{"compound": "α-In2Se3-type monolayer of Ga2Se2Te (Se-Ga-Se-Ga-Te from the bottom)", "system": "relaxed from a polar start, fourfold metal below and sixfold above", "method": "r2SCAN+rVV10", "remark": "another form is lower than the polar one", "lattice constant [Å]": 3.898}
{"compound": "a bilayer of MoSiGeN4 (N-Si-N-Mo-N-Ge-N from the bottom) on MoSi2N4 sliding from AbBcBbA BaAcAaB to AbBcBbA CbBaBbC stacking", "system": "sites lettered from the bottom, anions in capitals, strained to a common lattice", "method": "rev-vdW-DF2", "remark": "not checked against measurements", "lattice constant [Å]": 2.928, "change in the electrostatic potential step (vacuum above minus below) [mV]": -0.2, "switchable 2D polarization (half the magnitude of the change in the vertical dipole per area) [pC/m]": 0.001, "peak interlayer shear stress (out of AbBcBbA BaAcAaB stacking) [MPa]": 1182}
{"compound": "2D Ga2O3 monolayer of the α-In2Se3 structure type", "system": "relaxed from a polar start, fourfold metal below and sixfold above", "method": "LDA", "remark": "not checked against measurements", "lattice constant [Å]": 3.018, "thickness between its outer atomic planes [Å]": 4.43, "height of the middle anion above the metals' mean [Å]": 0.248, "out-of-plane 2D polarization (positive upward) [pC/m]": -24.24, "electrostatic potential step (vacuum above minus below) [V]": -2.738}
{"compound": "an α-In2Se3-type monolayer of GaInS3 (S-Ga-S-In-S from the bottom)", "system": "relaxed from a polar start, fourfold metal below and sixfold above", "method": "r2SCAN+rVV10", "lattice constant [Å]": 3.748}
{"compound": "a 6-layer stack of BN in Ab Bc Ca Ab Bc Ab stacking", "system": "sites lettered from the bottom, anions in capitals", "method": "rev-vdW-DF2", "remark": "not checked against measurements", "lattice constant (fixed at the lone layer's) [Å]": 2.509, "electrostatic potential step (vacuum above minus below) [mV]": 424.9, "out-of-plane 2D polarization (positive upward) [pC/m]": 3.762}
{"compound": "bilayer of H-MoSeTe (Te-Mo-Se from the bottom) on H-MoSeTe (Se-Mo-Te from the bottom) sliding from AbA BcB to AbA CaC stacking", "system": "sites lettered from the bottom, anions in capitals", "method": "r2SCAN+rVV10", "remark": "not checked against measurements", "lattice constant (fixed at the lone layer's) [Å]": 3.418, "magnitude of the electrostatic potential step across a lone H-MoSeTe layer on this lattice [V]": 0.788, "change in the electrostatic potential step (vacuum above minus below) [mV]": 59.4, "switchable 2D polarization (half the magnitude of the change in the vertical dipole per area) [pC/m]": 0.263, "interlayer binding energy [meV/Å²]": 20.70, "sliding barrier [meV per unit cell]": 14.48}
{"compound": "antiparallel CdI2-type ZnI2 bilayer sliding from AbC AcB to AbC BaC stacking", "system": "sites lettered from the bottom, anions in capitals", "method": "r2SCAN+rVV10", "lattice constant (fixed at the lone layer's) [Å]": 4.033}
{"compound": "bilayer of HfSSe (S-Hf-Se from the bottom) sliding from AbC AbC to AbC BcA stacking", "system": "sites lettered from the bottom, anions in capitals", "method": "r2SCAN+rVV10", "lattice constant (fixed at the lone layer's) [Å]": 3.687}
{"compound": "In2S3 bilayer (α-In2Se3 type) with the upper layer fourfold side down on the lower layer fourfold side up, sliding from AcBbA BcCaB to AcBbA CaAbC", "system": "under a vertical pressure of 8 GPa, sites lettered from the bottom, anions in capitals", "method": "r2SCAN+rVV10", "remark": "not checked against measurements; a layer's own planes slip at some shifts, so it may keep its form only by symmetry", "lattice constant (fixed at the lone layer's) [Å]": 3.868, "change in the electrostatic potential step (vacuum above minus below) [mV]": -118.3, "switchable 2D polarization (half the magnitude of the change in the vertical dipole per area) [pC/m]": 0.524}
{"compound": "parallel bilayer of GaSe-type AlSe on HfSe2 sliding from AbC AbbA to AbC BccB stacking", "system": "sites lettered from the bottom, anions in capitals, strained to a common lattice", "method": "r2SCAN+rVV10", "remark": "not checked against measurements", "lattice constant [Å]": 3.745, "biaxial strain of the HfSe2 layer [%]": -0.10, "biaxial strain of the GaSe-type AlSe layer [%]": 0.09, "change in the electrostatic potential step (vacuum above minus below) [mV]": -59.9, "switchable 2D polarization (half the magnitude of the change in the vertical dipole per area) [pC/m]": 0.265, "interlayer binding energy (in AbC AbbA stacking) [meV/Å²]": 15.88}
{"compound": "bilayer of H-WSTe (S-W-Te from the bottom) sliding from AbA BaB to AbA CbC stacking", "system": "sites lettered from the bottom, anions in capitals", "method": "rev-vdW-DF2", "remark": "not checked against measurements", "lattice constant (fixed at the lone layer's) [Å]": 3.346}
{"compound": "bilayer of WSiGeN4 (N-Ge-N-W-N-Si-N from the bottom) on MoSi2N4 sliding from AbBcBbA BaAcAaB to AbBcBbA CbBaBbC stacking", "system": "sites lettered from the bottom, anions in capitals, strained to a common lattice", "method": "r2SCAN+rVV10", "remark": "not checked against measurements", "lattice constant [Å]": 2.917, "biaxial strain of the MoSi2N4 layer [%]": 0.9, "biaxial strain of the WSiGeN4 (N-Ge-N-W-N-Si-N from the bottom) layer [%]": -0.94, "magnitude of the electrostatic potential step across a lone WSiGeN4 layer on this lattice [V]": 0.557, "change in the electrostatic potential step (vacuum above minus below) [mV]": -82.1, "switchable 2D polarization (half the magnitude of the change in the vertical dipole per area) [pC/m]": 0.364}